Computed values

r2SCAN+rVV10 run on FrUSe3 (Pm-3m) finished: average electron effective mass = 3.80 mₑ
r2SCAN meta-GGA run on Rh12Sr2Si7 (P-6, hexagonal) finished: ΔEf = -0.88 eV per atom
r2SCAN meta-GGA run on In5Au2Sr (Immm, orthorhombic) finished: strontium 4d density of states at the Fermi energy per eV per strontium atom = 0.26, gold 5d density of states at the Fermi energy per eV per gold atom = 0.079, indium 5s density of states at the Fermi energy per eV per indium atom = 0.11, indium 5p density of states at the Fermi energy per eV per indium atom = 0.29
r2SCAN+U run on K3Fe5P6O24 (C2/c, monoclinic) finished: net magnetization = 0.00 μB per atom
r2SCAN meta-GGA run on Ga7Cu5Ba (Imm2, orthorhombic) finished: average QTAIM atomic volume of Ba = 22.7 Å3, average QTAIM atomic volume of Cu = 13.9 Å3, average QTAIM atomic volume of Ga = 16.4 Å3
r2SCAN meta-GGA run on Rh5CaAs2 (Immm, orthorhombic) finished: mean atomic volume = 16.3 Å³/atom
r2SCAN+rVV10 run on ordered PdSe1.5S0.5 (C2/m, monoclinic) finished: C46 = 7.4 GPa
r2SCAN+U run on Cr10Ni3O18 (P-3, trigonal) finished: average electron effective mass = 14.00 mₑ
r2SCAN meta-GGA run on Nb2NiIr5 (Amm2) finished: shortest Ir–Ir distance = 2.66 Å, first-neighbor distance r(Ni–Ir) = 2.68 Å, first-neighbor distance r(Nb–Ir) = 2.70 Å
r2SCAN meta-GGA run on Na2Te2O7 (Imma) finished: C11 = 270 GPa, C12 = 75.5 GPa, C13 = 43.2 GPa, C22 = 211 GPa, C23 = 68.2 GPa, C33 = 174 GPa
r2SCAN meta-GGA run on Mg2AsN3 (Cmc21, orthorhombic) finished: bulk modulus B0 = 141 GPa
r2SCAN meta-GGA run on AgCd2TeO6 (P1) finished: electric field gradient Vzz at Ag = -6.26 ×10²¹ V/m², EFG asymmetry parameter η at the Ag site = 0.37, electric field gradient Vzz at Te = -7.63 ×10²¹ V/m², EFG asymmetry parameter η at the Te site = 0.13
r2SCAN meta-GGA run on PdCoLaSb2 (P4/nmm, tetragonal) finished: mean atomic volume = 21.0 Å³/atom
r2SCAN meta-GGA run on double perovskite He2CaZrF6 finished: convex hull distance ΔE_hull = 29 meV atom⁻¹, atomisation energy per atom = 4.59 eV per atom, density = 2.70 g/cm³
r2SCAN meta-GGA run on AlCr3Ta2 (R-3m, rhombohedral) finished: optical reflectivity R at 450 nm = 58 %, optical reflectivity R at 550 nm = 60 %, optical reflectivity R at 633 nm = 60 %, optical reflectivity R at 650 nm = 60 %
r2SCAN+rVV10 run on Ba2MgCl6 (P21/c) finished: average electron effective mass = 1.90 mₑ
r2SCAN+U run on BaFe2P2O7F2 (Pmmn, orthorhombic) finished: C44 = 38.8 GPa, C55 = 36.7 GPa, C66 = 50.0 GPa
r2SCAN+U run on TlCuPO4 (C2/c) finished: electric field gradient Vzz at Tl = -10.1 ×10²¹ V/m², EFG asymmetry parameter η at the Tl site = 0.58, electric field gradient Vzz at Cu = -8.89 ×10²¹ V/m², EFG asymmetry parameter η at the Cu site = 0.32, magnitude of CQ(Cu) = 47.3 MHz, highest NQR transition frequency for Cu = 24.0 MHz
r2SCAN meta-GGA run on SrPt5As2 (Immm) finished: interband contribution to ε2 at 0.5 eV = 66, interband contribution to ε2 at 0.75 eV = 42, interband contribution to ε2 at 1 eV = 27, interband contribution to ε2 at 1.25 eV = 23, interband contribution to ε2 at 1.5 eV = 19, interband contribution to ε2 at 2 eV = 15
HSE06 hybrid DFT run on Tl2AuF8 (C2/m) finished: computed Eg^dir = 1.36 eV
r2SCAN meta-GGA run on Pd2AgF6 (C2/m, monoclinic) finished: bandgap pressure coefficient αP = -37.2 meV/GPa, computed dE_g/d ln V = 0.57 eV, computed volume deformation potential of the minimum direct band gap = 0.64 eV, volume scaling exponent of the magnetic moment = 0.17, bulk modulus B = 15.4 GPa
r2SCAN meta-GGA run on BaMnS3 (C2/c) finished: electric field gradient Vzz at Ba = 8.55 ×10²¹ V/m², EFG asymmetry parameter η at the Ba site = 0.05, magnitude of CQ(Ba) = 48.8 MHz, highest NQR transition frequency for Ba = 24.4 MHz, electric field gradient Vzz at Mn = -1.35 ×10²¹ V/m², EFG asymmetry parameter η at the Mn site = 0.68
r2SCAN meta-GGA run on ordered LaPd3As0.5P0.5 (Pmmn, orthorhombic) finished: real part ε1 of the complex permittivity for 633 nm light = -0.32, imaginary permittivity ε″ at 633 nm = 15
r2SCAN+U run on FeCu3La2Sr2O10 (Pbam, orthorhombic) finished: La 5d PDOS per atom integrated over occupied states = 1.2, occupied La 5d band center relative to the Fermi level = -3.05 eV, La 4f PDOS per atom integrated over occupied states = 0.2, occupied La 4f band center relative to the Fermi level = -2.02 eV, Cu 3d PDOS per atom integrated over occupied states = 9.2, occupied Cu 3d band center relative to the Fermi level = -3.78 eV
r2SCAN meta-GGA run on Li2Nb(PO4)2 (Pnnm) finished: mean atomic volume = 12.6 Å³/atom
r2SCAN shifted to the HSE06 gap run on cadmium niobate (Ima2, orthorhombic) finished: long-wavelength index of refraction = 2.25, ion-clamped dielectric constant = 5.06, index of refraction at 589 nm = 2.33, static electronic birefringence = 0.038, 589 nm birefringence = 0.045, Abbe's number = 20
r2SCAN meta-GGA run on InCd2BiO6 (R3, rhombohedral) finished: ΔEf = -1.33 eV per atom
r2SCAN+rVV10 run on C9H15CoNO7P2 (Cc, monoclinic) finished: ΔEf = -0.67 eV per atom
r2SCAN shifted to the HSE06 gap run on Zn2CuTl3F9 (C2/m, monoclinic) finished: lowest photon energy with direct absorption coefficient α_dir ≥ 1 μm⁻¹ = 3.29 eV, computed excess of the optical onset over the energy gap = 0.13 eV, lowest photon energy with direct absorption coefficient α_dir ≥ 10 μm⁻¹ = 5.12 eV, absorption coefficient at 589 nm from direct transitions = 0.00 per μm, limiting efficiency of a 0.5-micrometre-thick solar cell based on the direct absorption spectrum = 1.9 %
r2SCAN+rVV10 run on ordered Rb0.5Na0.5AuSe (Amm2, orthorhombic) finished: energy separation between the two highest valence bands = 0.39 eV
r2SCAN meta-GGA run on SnSi2S6 (C2/c, monoclinic) finished: G = 17.7 GPa, elastic modulus (E) = 43.2 GPa, Poisson ratio = 0.22, density = 2.82 g/cm³, bulk modulus B = 25.6 GPa, AU = 1.3
r2SCAN+U run on Bi4CoFe3O12 (P1) finished: first-neighbor distance r(Co–O) = 1.75 Å, first-neighbor distance r(Fe–O) = 1.84 Å, first-neighbor distance r(Bi–O) = 2.17 Å